First-principles data

According to r2SCAN+rVV10, In3Al3Co4Mn2 in I4/mmm has an average volume per atom of 14.1 Å³/atom.
According to DFT (PBEsol), ZnCdHgAsI3 in Pm has an average volume per atom of 35.0 Å³/atom.
According to r2SCAN meta-GGA, Ir2RuVO8 in Immm has an average volume per atom of 10.4 Å³/atom.
At the r2SCAN+SOC level, InAl3P2Sb2 in Cm (+2% biaxial strain in the (001) plane) shows an average volume per atom of 26.4 Å³/atom.